With r2SCAN, we obtain for ZrNbGe (#129) an avg. Bader vol. (Zr) of 16.3 Å3, an avg. Bader vol. (Nb) of 16.6 Å3 and an avg. Bader vol. (Ge) of 23.1 Å3.

With r2SCAN, we obtain for Y$_{3}$Ni$_{2}$Ag (#123) an avg. Bader vol. (Y) of 16.2 Å3, an avg. Bader vol. (Ni) of 23.7 Å3 and an avg. Bader vol. (Ag) of 28.0 Å3.

Calculations on Hf$_{4}$Bi$_{3}$S (#59) with r²SCAN+rVV10 yield an avg. Bader vol. (Hf) of 17.6 Å3, an avg. Bader vol. (Bi) of 35.7 Å3 and an avg. Bader vol. (S) of 25.3 Å3.

Calculations on FrRbH$_{2}$ (#123) with r²SCAN+rVV10 yield an avg. Bader vol. (Fr) of 46.2 Å3, an avg. Bader vol. (Rb) of 33.3 Å3 and an avg. Bader vol. (H) of 20.6 Å3.

With r2SCAN, we obtain for Ti$_{6}$RhP$_{2}$ (#189) an avg. Bader vol. (Ti) of 11.5 Å3, an avg. Bader vol. (Rh) of 24.1 Å3 and an avg. Bader vol. (P) of 22.0 Å3.

Calculations on RbKCrO$_{4}$ (#11) with r2SCAN yield an avg. Bader vol. (Rb) of 25.6 Å3, an avg. Bader vol. (K) of 18.7 Å3, an avg. Bader vol. (Cr) of 7.2 Å3 and an avg. Bader vol. (O) of 17.8 Å3.

Calculations on Ca$_{2}$NiIr$_{3}$Sn$_{4}$ (#115) with r2SCAN yield an avg. Bader vol. (Ca) of 14.4 Å3, an avg. Bader vol. (Ni) of 16.7 Å3, an avg. Bader vol. (Ir) of 27.7 Å3 and an avg. Bader vol. (Sn) of 20.9 Å3.

Calculations on Ca$_{2}$AgSi (#11) with r2SCAN yield an avg. Bader vol. (Ca) of 15.7 Å3, an avg. Bader vol. (Ag) of 34.0 Å3 and an avg. Bader vol. (Si) of 36.9 Å3.

Calculations on CsB$_{5}$O$_{8}$ (#62) with r2SCAN yield an avg. Bader vol. (Cs) of 34.5 Å3, an avg. Bader vol. (B) of 1.4 Å3 and an avg. Bader vol. (O) of 14.9 Å3.

Calculations on Li$_{4}$TaVO$_{6}$ (#5) with r²SCAN+U yield an avg. Bader vol. (Li) of 3.0 Å3, an avg. Bader vol. (Ta) of 8.8 Å3, an avg. Bader vol. (V) of 7.7 Å3 and an avg. Bader vol. (O) of 13.6 Å3.

With r²SCAN+rVV10, we obtain for C$_{16}$H$_{20}$CuMo$_{6}$N$_{6}$O$_{22}$ (#2) an avg. Bader vol. (Cu) of 8.8 Å3, an avg. Bader vol. (Mo) of 9.2 Å3, an avg. Bader vol. (C) of 10.4 Å3, an avg. Bader vol. (O) of 15.4 Å3, an avg. Bader vol. (N) of 12.1 Å3 and an avg. Bader vol. (H) of 4.1 Å3.

With r2SCAN, we obtain for U$_{3}$Ga$_{5}$ (#63) an avg. Bader vol. (U) of 23.3 Å3 and an avg. Bader vol. (Ga) of 20.3 Å3.

With r2SCAN, we obtain for Ru5Al4Sn (P4/mmm) an avg. Bader vol. (Ru) of 20.8 Å3, an avg. Bader vol. (Al) of 5.2 Å3 and an avg. Bader vol. (Sn) of 14.1 Å3.

Calculations on YbMn2Ge2 (I4/mmm) with r2SCAN yield an avg. Bader vol. (Yb) of 16.6 Å3, an avg. Bader vol. (Mn) of 14.3 Å3 and an avg. Bader vol. (Ge) of 22.9 Å3.

Calculations on TlAg$_{2}$CaF$_{8}$ (#10) with r2SCAN yield an avg. Bader vol. (Tl) of 14.4 Å3, an avg. Bader vol. (Ag) of 16.3 Å3, an avg. Bader vol. (Ca) of 11.6 Å3 and an avg. Bader vol. (F) of 13.2 Å3.

Calculations on CoNi$_{3}$Ir$_{2}$ (#70) with r2SCAN yield an avg. Bader vol. (Co) of 9.7 Å3, an avg. Bader vol. (Ni) of 10.2 Å3 and an avg. Bader vol. (Ir) of 15.9 Å3.

With r²SCAN+rVV10, we obtain for CuSBr (#164) an avg. Bader vol. (Cu) of 11.1 Å3, an avg. Bader vol. (S) of 19.8 Å3 and an avg. Bader vol. (Br) of 29.1 Å3.

Calculations on Ti$_{4}$GaAsN$_{2}$ (#187) with r2SCAN yield an avg. Bader vol. (Ti) of 9.4 Å3, an avg. Bader vol. (Ga) of 22.0 Å3, an avg. Bader vol. (As) of 20.0 Å3 and an avg. Bader vol. (N) of 11.8 Å3.

Calculations on CaAg3Zn2 (P63/mmc) with r2SCAN yield an avg. Bader vol. (Ca) of 14.1 Å3, an avg. Bader vol. (Ag) of 22.0 Å3 and an avg. Bader vol. (Zn) of 17.2 Å3.

Calculations on beta-BaZn$_{2}$As$_{2}$ (#139) with r2SCAN yield an avg. Bader vol. (Ba) of 27.4 Å3, an avg. Bader vol. (Zn) of 14.5 Å3 and an avg. Bader vol. (As) of 29.5 Å3.

With r2SCAN, we obtain for CaIn$_{6}$Bi (#65) an avg. Bader vol. (Ca) of 15.4 Å3, an avg. Bader vol. (In) of 28.6 Å3 and an avg. Bader vol. (Bi) of 33.4 Å3.

With r2SCAN, we obtain for LiAlOS (Pmc21) an avg. Bader vol. (Li) of 3.6 Å3, an avg. Bader vol. (Al) of 4.1 Å3, an avg. Bader vol. (O) of 18.6 Å3 and an avg. Bader vol. (S) of 34.1 Å3.

With r²SCAN+rVV10, we obtain for Sr$_{2}$SnSe$_{4}$ (#11) an avg. Bader vol. (Sr) of 20.1 Å3, an avg. Bader vol. (Sn) of 19.4 Å3 and an avg. Bader vol. (Se) of 37.3 Å3.

Calculations on HfTi$_{2}$P (#63) with r2SCAN yield an avg. Bader vol. (Hf) of 18.2 Å3, an avg. Bader vol. (Ti) of 13.4 Å3 and an avg. Bader vol. (P) of 21.2 Å3.